DFT results

optB86b-vdW run on Al3CoRu2 (Fmmm), substitutional Ga impurity at the Al site (next to 2 Co and 6 Ru), 1-in-12 replacement finished: density of states within about 0.4 eV of the Fermi energy = 0.681 states/eV per atom
r2SCAN+SOC run on Nb2TiC2 (C2/c), substitutional Zr impurity at the Ti site, 1-in-6 replacement finished: density of states within about 0.4 eV of the Fermi energy = 0.486 states/eV per atom